Simulation summary

According to r2SCAN+SOC, Pb substituting for Sn (site 2 of 3) in La4GaSn3 (Pmm2) (1 in 12) has a density of states within about 0.4 eV of the Fermi level of 0.776 states/eV per atom.
At the r2SCAN+D3(BJ) level, a sheet of ReNbS4 (P-1) (1L) shows an energy of formation of -0.89 eV/atom.